Simulation summary

We ran r²SCAN+rVV10 on Nb in place of Ti at the 180° domain wall on (110) in tetragonal PbTiO3 (with a and b clamped to SrTiO3, charge +1, defect at (0.5, 0.5, 0.5) of the non-polar parent's cell, one defect per 91 Å² of wall) (remark: not checked against measurements; uncorrected for its images' field, which can attract the wall) and found that its energy barrier for the DW to step through the point defect, easy direction of motion is 0.299 eV, its activation energy of the single wall step that crosses the defect, taken in the harder direction is 0.301 eV, its highest overall energy barrier for domain-wall motion past the defect in the easier direction is 0.398 eV and its E<sub>a</sub> for domain-wall motion past the defect (overall, hard direction) is 0.399 eV.
We ran r²SCAN on HSE06 geometries on substitutional nitrogen on the oxygen site neighboring substitutional silicon on the hafnium site in baddeleyite-type hafnium oxide (charge +2, spin 1/2, on the O site with 3 Hf at a mean 2.08 Å, about C1 symmetry, nucleus: O with 1 N at 1.36 Å and 2 Hf at 2.07 to 2.18 Å, 1.36 Å from the atom with the most spin) (remark: in a test radical the isotropic part was over 25% off the all-electron value) and found that its ¹⁷O A<sub>iso</sub> is -29.5 MHz and its anisotropic ¹⁷O hyperfine coupling constant b (A∥ = a + 2b) is -30.1 MHz.
When the etch step (*Si)2(*SiF)SiF + ClF(g) → (*Si)(*SiF)SiF2 + *SiCl (ClF breaking the Si-Si back bond) on Si(100)-(2×1):F with one F per dimer atom (cell area 1.18 nm²) is calculated with r²SCAN+rVV10, the ZPE correction to E<sub>a</sub> (adsorbed state → TS) is -0.04 eV, the zero-point vibrational energy (ZPVE) contribution to the transition state energy relative to isolated reactants is -0.01 eV, the ZPE correction to E<sub>ads</sub> (before reaction) is 0.03 eV and the change in zero-point energy from the separated reactants to the product is 0.06 eV.
We ran PBEsol + harmonic transition-state theory on rescaled r²SCAN geometries and vibrations on interstitial chlorine (Cl<sub>i</sub>) diffusion in orthorhombic titanium disilicide (TiSi<sub>2</sub>) (Fddd) (Cl<sub>2</sub> gas at 1 bar, dilute solution assumed and compound formation excluded, fastest-direction component, along [001] with a the short axis and c the long axis, host Si pushed off its site and replaced by Cl in the equilibrium geometry) (remark: not checked against measurements) and found that its log₁₀ of the permeability Φ (atoms m⁻¹ s⁻¹) at 100 °C is -44.1, its log₁₀ of the permeability Φ (atoms m⁻¹ s⁻¹) at 400 °C is -16.8 and its log₁₀ of the permeability Φ (atoms m⁻¹ s⁻¹) at 800 °C is -4.2.
When (Ca, Ti)-codoped w-AlN with Ca on 8.33% and Ti on 8.33% of cation sites (0 GPa, Al<sub>40</sub>Ca<sub>4</sub>Ti<sub>4</sub>N<sub>48</sub> quasirandom supercell, single configuration) is calculated with r²SCAN (remark: the same calculation in r2SCAN+rVV10 missed its lab check), the piezoelectric coupling coefficient k<sub>t</sub>^2 is 8.1 %.
When molybdenum diffusion by exchange with a vacancy in orthorhombic nickel monosilicide (NiSi) (Pnma) (replacing nickel, paired with a nickel vacancy, b the shortest and c the longest axis) is calculated with RPBE on r²SCAN geometries (remark: not checked against measurements), the E<sub>b</sub>(solute–vacancy), with E<sub>b</sub> > 0 for attraction is 0.10 eV.
We ran r²SCAN-D4/SMD//B3LYP-D4 with no outer waters on the substitution of C<sub>6</sub>H<sub>4</sub>N<sub>3</sub>⁻ for H<sub>2</sub>O in aqueous [Co(H<sub>2</sub>O)<sub>6</sub>]³⁺ to form [Co(C<sub>6</sub>H<sub>4</sub>N<sub>3</sub>)(H<sub>2</sub>O)<sub>5</sub>]²⁺ (ligand, in any protonation state: benzotriazole) (remark: the same calculation in ωB97M-V/SMD missed its lab check; the method's mean absolute error on like measurements is 8.8 log units; a ligand is largely a radical, so the oxidation state is only formal) and found that its log K for binding at 25 °C is 16.7.
When an O vacancy (charge +1; the missing O was bonded to 1 In, 1 Ga and 2 Zn; nearest metals Ga at 1.8 Å, In at 2.3 Å, Zn at 2.3 Å, Zn at 2.5 Å and Zn at 3.4 Å) in amorphous indium gallium zinc oxide with an atomic ratio of In:Ga:Zn = 4:1:1 is calculated with r²SCAN (remark: not checked against measurements; a learned potential made the glass; it may ionize in a larger cell; this form is never the stable one in HSE06), the root-mean-square width of the entire electron spin resonance spectrum arising from indium, gallium and hydrogen hyperfine interactions is 69.5 mT, the second-moment width √M<sub>2</sub> of the full In, Ga and H ESR hyperfine envelope omitting the nucleus with the largest share of M<sub>2</sub> is 31.8 mT and the participation ratio (PR) of the spin density as a fraction of a roughly 170-atom cell is 0.045.
When the third transition state in the aqueous cleavage of the Ge-Ge bond of Ge(GeH3)(OH)2-GeH3 (a cluster model of germanium) by OH⁻ (3 further explicit waters, etchant at 1 mol/L, associative path; at this point: H transfer) is calculated with ωB97M-V/SMD//B3LYP-D4, the IAO partial charge of the central Ge is 1.31 e and the IAO atomic charge on the departing Ge atom is -0.06 e.
When the aqueous conversion of [Ga(C2H8N2)(H2O)4]³⁺ (octahedral, singlet, ligand bound by 2 amine N) to [Ga(C2H9N2)(OH)(H2O)4]³⁺ (octahedral, singlet, ligand bound by 1 amine N, protonated at amine N) (balanced by liquid water; ligand, in any protonation state: ethylenediamine) is calculated with ωB97M-V/SMD//B3LYP-D4 with no outer waters (remark: not checked against measurements), the standard Gibbs energy difference (products − reactants) at 25 °C is 10.3 kJ mol⁻¹.
When the gas-phase reaction Zn(SiCl3)Cl → ZnCl + SiCl3 is calculated with a collision-limit estimate on PBE0-D3(BJ) (remark: not checked against measurements), the upper limit of log10 k∞ (k∞ in s⁻¹) at 200 °C is -12.8, the upper limit of log10 k∞ (k∞ in s⁻¹) at 300 °C is -7.3 and the upper limit of log10 k∞ (k∞ in s⁻¹) at 400 °C is -3.5.
We ran r²SCAN on r²SCAN+rVV10 geometries on a surface Al atom (bonded to 5 O, and to O of the adsorbate; 1.9 Å below the adsorbate-free surface's top heavy atom) beside intact adsorbed acetic acid on a-Al<sub>2</sub>O<sub>3</sub> with OH coverage of 7.2 nm⁻² (areal coverage of 0.90 per square nanometer) (remark: one small patch, and a learned potential made the glass; the surface is metastable, as it has a lower form) and found that its Bader atomic charge q(Al) in the electronic ground state is 2.53 e and its final-state partial charge on Al from Bader analysis, including the charge of the core hole is 2.98 e.
When the dissociation of gas-phase IrClBr⁺ into IrBr⁺ and Cl is calculated with ωB97M-V//ωB97X-D3(BJ) (remark: not checked against measurements; a ground state's spin is unsure), the fragmentation energy at 0 K is 2.87 eV.
When a Cl atom (in Cl2Si; bonded to Si, and to Ru of the surface) of reacted Si2Cl6 (split into ClSi (on Ru), 3 × Cl (on Ru) and Cl2Si (on Ru)) on bare Ru(0001) (coverage 0.99 per nm²) is calculated with PBEsol ΔSCF on r²SCAN+rVV10 geometries (remark: its lab check passed, but had no case like this; other products may be lower), the Cl 2p3/2 core-level binding energy relative to E<sub>F</sub> (calibrated against one experimental peak) is 199.08 eV.
When substitutional platinum on the titanium site in rutile (titanium dioxide) is calculated with HSE, the d<sub>min</sub>(Pt–O), q = -1 is 2.02 Å, the off-center distance of the Pt dopant, charge state -1 is 0.00 Å, the d<sub>min</sub>(Pt–O), q = -2 is 2.03 Å and the off-center distance of the Pt dopant, charge state -2 is 0.00 Å.
When tetragonal WSi2 (I4/mmm) (r2SCAN structure) is calculated with LAK + Boltzmann transport with a constant mean free path (remark: not checked against measurements), the [ρ(B) − ρ(0)]/ρ(0) (orbital, B ⊥ J, mean of three axes, Bλ = 100 T nm) is 0.40 %, the [ρ(B) − ρ(0)]/ρ(0) (orbital, B ⊥ J, mean of three axes, Bλ = 1000 T nm) is 27 %, the longitudinal orbital magnetoresistance Δρ/ρ at Bℓ = 100 T nm, averaged over three axes is 0.012 % and the longitudinal orbital magnetoresistance Δρ/ρ at Bℓ = 1000 T nm, averaged over three axes is 0.51 %.